At the r²SCAN+U level, tavorite LiCo(SO4)F shows a one-dimensional r.m.s. amplitude of vibration of lithium atoms at 0 K of 0.090 Å, a one-dimensional r.m.s. amplitude of vibration of cobalt atoms at 0 K of 0.043 Å, a one-dimensional r.m.s. amplitude of vibration of sulfur atoms at 0 K of 0.042 Å, a one-dimensional r.m.s. amplitude of vibration of oxygen atoms at 0 K of 0.061 Å and a one-dimensional r.m.s. amplitude of vibration of fluorine atoms at 0 K of 0.061 Å.

At the r2SCAN meta-GGA level, Mg2CdO3 [Cc, #9] shows a one-dimensional r.m.s. amplitude of vibration of magnesium atoms at 298 K of 0.083 Å, a one-dimensional r.m.s. amplitude of vibration of cadmium atoms at 298 K of 0.094 Å and a one-dimensional r.m.s. amplitude of vibration of oxygen atoms at 298 K of 0.087 Å.

According to r2SCAN meta-GGA, ZnGa2Se4 [P-42m, #111] (at T = 600 K) has a phonon frequency below which 50% of the heat is carried for a grain size of 100 nm of 54 1/cm and a phonon frequency below which 90% of the heat is carried for a grain size of 100 nm of 106 1/cm.

According to HSE06 hybrid DFT, La2TiVO6 [P21/c, #14] has a high-frequency dielectric constant of 6.01, a RI of 2.45, a birefringence of 0.015, a below-bandgap Fresnel reflectance of 0.177 and an optical polarizability of 18.6 Å³ per formula unit.